DFT results

A neutral Bi vacancy (4-fold site) in CsMg4Bi3 [P4/mmm] (32-atom cell) was studied in PBEsol+D3(BJ), where its net spin moment of the cell equals 0.999 μB and its largest spin moment on one atom equals 0.047 μB. tribarium silicate [I4/mcm] was studied in B3PW91, where its computed widest gap near the Fermi level equals 5.344 eV and its computed gap between filled and empty levels equals 5.344 eV. The (001) surface of NaP [P212121] (5.0 Å film) was studied in PBEsol, where its electron affinity equals 1.51 eV. Within r2SCAN, substitutional As on the Te site (As_Te) (5-fold site) in CsRbTe3 [Cc] (site fraction 1/18) (remark: doubtful: it includes the strain energy of another functional's geometry) is found to have a substitution energy of 0.62 eV. Cd substituting for Ag (next to 6 Ag and 6 Pd) in Pd4Ag5 [I4/mmm] (1 in 15) was studied in PBEsol (remark: doubtful), where its density of states within about 0.4 eV of the Fermi level equals 0.530 states/eV per atom. Substitutional Se on the O site (Se_O) in CuRh2O4 [Fd-3m] (site fraction 1/16) was studied in PBEsol+DMFT, where its largest lasting moment of a d shell in the paramagnet equals 0.108 μB and its largest instantaneous moment of a d shell equals 1.172 μB. Within r2SCAN, substitutional As on the S site (As_S) (site 2 of 2) in Ag2In2S3Te [C2] (site fraction 1/12) is found to have a computed gap between filled and empty levels of 0.278 eV. Within LDA, the (100) surface plane of YIrSi3 [I4mm] (slab thickness = 4.2 Å) is found to have a density of states within about 0.2 eV of the Fermi level of 0.595 states/eV per atom. A neutral In monovacancy (V_In) (site 1 of 4) in In4Ga2P5As [Cm] (36-atom simulation cell) was studied in LDA (remark: doubtful: the moment doesn't fit the electron count, so bands are partly filled on this k-mesh), where its net spin moment of the cell equals 0.889 μB and its largest spin moment on one atom equals 0.507 μB. A (100)-oriented film of Ti2Pt2In (film thickness ~7 Å, plane indexed on the ordered lattice) was studied in r2SCAN, where its work function equals 4.18 eV. Within LDA, a neutral In vacancy (site 4 of 6) in In6AlAs2Sb5 [Cm] (42-atom cell, from the pure elements) (remark: doubtful: it includes the strain energy of another functional's geometry) is found to have a formation energy of 2.54 eV. The (11-20) surface plane of Hf4GeC2P [P-6m2] (slab thickness = 8.3 Å) was studied in r2SCAN, where its work function equals 3.60 eV. Within PBEsol, the (11-20) surface of NbW2AlN4 [P3m1] (4.5 Å film) is found to have a surface energy of 1.67 J/m². ScInCrF6 [C2] was studied in TASK, where its largest spin moment on one atom equals 3.878 μB. LiAuP2 [C2/m] was studied in LDA, where its computed gap between filled and empty levels equals 0.000 eV. Within mBEEF, CuAuSn [F-43m] is found to have a density of states within about 0.4 eV of the Fermi level of 0.341 states/eV per atom. Within r2SCAN+rVV10, substitutional Al on the As site (Al_As) in Mn3As [P2_1/m] (site fraction 1/8) is found to have a largest spin moment on one atom of 4.054 μB. Ru2RhCo3 [P3m1] was studied in r2SCAN, where its volume equals 12.4 Å³ per atom. Within SG4, substitutional Se on the S site (Se_S) (site 1 of 2) in barium copper tin sulfide [P3_121] (site fraction 1/12) (remark: doubtful: it includes the strain energy of another functional's geometry) is found to have a substitution energy of 0.20 eV. FePt2Au3 [Cm] was studied in PBEsol, where its magnetic moment equals 0.58 μB per atom. Within PBEsol, the (100) surface of Li2SrGeS4 [I-42m] (16.3 Å film) is found to have a surface energy of 0.48 J/m². Within r2SCAN, Y3Ag2Al [P4/mmm] is found to have a density of states within about 0.2 eV of the Fermi level of 0.542 states/eV per atom. Within SevenNet-l3i5+D3(BJ) (machine-learned potential), SrMg2I6 [C2/m] is found to have a shear modulus (Hill average) of 6.99 GPa, a Young's modulus (Hill average) of 18.13 GPa and a Poisson's ratio (Hill average) of 0.297. Within PBEsol, the (001) surface plane of CuPtBiS3 [P2_12_12_1] (slab thickness = 18.7 Å) is found to have a computed smallest direct gap of 0.523 eV. Within LDA, B-diniobium pentoxide [C2/c] is found to have a computed band gap of 2.57 eV. In the lab, Nb2O5 (amorphous) shows a band gap of 3.4 eV. Within r2SCAN+D3(BJ), SnPt2SSe5 [Cm] is found to have a lattice constant a of 19.26 Å, a lattice constant b of 3.722 Å, a lattice constant c of 5.693 Å, a density of 7.613 g/cm³, a mean distance to the nearest neighbour of 2.495 Å and a β of the conventional cell of 90.58 °. The (001) surface plane of Co2Pt [I4_1/amd] (slab thickness = 21.9 Å) was studied in MEAM (force field), where its surface energy equals 2.47 J/m². The (110) surface plane of BaSr4Ca8 [C2/m] (slab thickness = 15.5 Å) was studied in HSE12 (remark: doubtful: it includes the strain energy of another functional's geometry), where its surface energy equals 0.47 J/m². Mg9Zr3ZnCu23 [P31m] was studied in SG4, where its density of states within about 0.4 eV of the Fermi level equals 0.423 states/eV per atom. Within GAM, Ti substituting for Nb (14-fold site) in Ta2Nb2W7Mo [P3m1] (1 in 6) is found to have a substitution energy of 0.29 eV. Within WC, the (010) surface plane of AgCdGaTe3 [Cm] (slab thickness = 6.7 Å) is found to have an electron affinity of 3.74 eV. Within PBEsol, α-Rb2Te [Pnma] is found to have a computed smallest direct gap of 1.740 eV.